Calculated properties

The etch reaction HfF4(s) + 2 H2(g) → HfH2F2(g) + 2 HF(g) of HfF4 (bulk) (space group C2/c) was studied in r²SCAN+rVV10, where its ΔE_rxn per atom removed (overall reaction) equals 7.23 eV. The reaction Ni* + 2 Cl* + TMEDA(g) → Ni vacancy + NiCl2(TMEDA)(g) (TMEDA = tetramethylethylenediamine) at a top Ni atom (originally bonded to 5 Cl) on NiCl2(10-14) (1.44 nm² cell) was studied in r²SCAN+rVV10 (remark: not checked against measurements), where its ΔE_rxn per atom removed (overall reaction) equals 0.93 eV. The reaction Zr* + 4 F* + CF3COOH(g) → Zr vacancy + ZrF3(CF3COO)(g) + HF(g) at a top Zr atom (originally bonded to 6 F) on β-ZrF4(100) (1.54 nm² cell) was studied in RPBE//r²SCAN+rVV10 (remark: r2SCAN+rVV10 missed its lab check on which materials etch), where its ΔE_rxn per atom removed (overall reaction) equals 1.12 eV. The reaction Zn* + 2 F* + pyridine(g) → Zn vacancy + ZnF2(py)(g) (py = pyridine) at a top Zn atom (originally bonded to 4 F and 1 O) on fluorinated wurtzite ZnO(10-10) with 11.9 F/nm² (surface unit cell of 1.34 nm²) was studied in RPBE//r²SCAN+rVV10 (remark: not checked against measurements; the surface is metastable, as it has a lower form), where its ΔE_rxn per atom removed (overall reaction) equals 0.64 eV. Within HSE06-D3(BJ)//r²SCAN+rVV10, the reaction Ga* + 3 F* + Al(CH3)3(g) → Ga vacancy + GaF2(CH3)(g) + AlF(CH3)2(g) at a top Ga atom (originally bonded to 6 F) on GaF3(01-12) (6-fold coordinated site) (surface unit cell of 2.01 nm²) (remark: r2SCAN+rVV10 missed its lab check on which materials etch) is found to have a ΔE_rxn per atom removed (overall reaction) of 2.52 eV. Within HSE06-D3(BJ)//r²SCAN+rVV10, the reaction Al* + 3 F* + 2 C2H6(g) → Al vacancy + AlF(C2H5)2(g) + 2 HF(g) at a top Al atom (originally bonded to 4 F and 2 O) on AlOF in the amorphous phase (restructured surface, 1.39 nm² supercell) (remark: r2SCAN+rVV10 missed its lab check on which materials etch; one site of one small amorphous model) is found to have a ΔE_rxn per atom removed (overall reaction) of 9.02 eV. The reaction Hf* + 4 F* + 2 H(Me2amd)(g) → Hf vacancy + HfF2(Me2amd)2(g) + 2 HF(g) (Me2amd = N,N'-dimethylacetamidinate) at a top Hf atom (originally bonded to 5 F and 1 O) on amorphous HfO2 with 6.7 F per nm² (1.19 nm² cell) was studied in RPBE//r²SCAN+rVV10 (remark: r2SCAN+rVV10 missed its lab check on which materials etch; one patch of a glass that a learned potential made; the surface is metastable, as it has a lower form), where its ΔE_rxn per atom removed (overall reaction) equals 2.74 eV. Within rev-vdW-DF2//r²SCAN+rVV10, the reaction In* + 3 F* + Hacac(g) → In vacancy + InF2(acac)(g) + HF(g) at a top In atom (originally bonded to 6 F) on InF3(01-12) (1.17 nm² cell) (remark: r2SCAN+rVV10 missed its lab check on which materials etch) is found to have a ΔE_rxn per atom removed (overall reaction) of 3.51 eV. Within RPBE//r²SCAN+rVV10, the etch reaction MgF2(s) + HCOOH(g) → MgF(HCOO)(g) + HF(g) of MgF2 (bulk) (space group P42/mnm) (remark: only r2SCAN+rVV10 has a lab check's verdict) is found to have a ΔE_rxn per atom removed (overall reaction) of 2.72 eV. The reaction Ti* + 4 F* + SiCl4(g) → Ti vacancy + TiF3Cl(g) + SiFCl3(g) at a top Ti atom (originally bonded to 4 O and 2 F) on anatase TiO2(101) after fluorination to 10.3 F nm⁻² (surface unit cell of 1.16 nm²) was studied in ωB97M-V//r²SCAN+rVV10 (remark: r2SCAN+rVV10 missed its lab check on which materials etch), where its ΔE_rxn per atom removed (overall reaction) equals 3.30 eV. Within HSE06-D3(BJ)//r²SCAN+rVV10, the reaction Y* + 3 F* + 2 H2(g) → Y vacancy + YH2F(g) + 2 HF(g) at a top Y atom (originally bonded to 8 F) on YF3(010) (1.66 nm² cell) (remark: r2SCAN+rVV10 missed its lab check on which materials etch) is found to have a ΔE_rxn per atom removed (overall reaction) of 10.53 eV. The etch reaction NiF2(s) + 2 HCl(g) → NiCl2(g) + 2 HF(g) of NiF2 (bulk) (space group P42/mnm) was studied in RPBE//r²SCAN+rVV10 (remark: only r2SCAN+rVV10 has a lab check's verdict), where its ΔE_rxn per atom removed (overall reaction) equals 0.44 eV.